{"formula": "BaB2O3F2", "sg": "P321", "xc": "hybrid DFT (HSE06)", "calculated energy gap [eV]": 8.71}
{"formula": "Cs2TeO3", "sg": "P321", "xc": "hybrid DFT (HSE06)", "calculated energy gap [eV]": 4.69}
{"formula": "AuScO2", "sg": "R-3m", "xc": "G0W0 with spin-orbit coupling", "calculated energy gap [eV]": 3.15}
{"formula": "Cu2BeSiSe4", "sg": "I-42m", "xc": "hybrid DFT (HSE06)", "calculated energy gap [eV]": 1.71}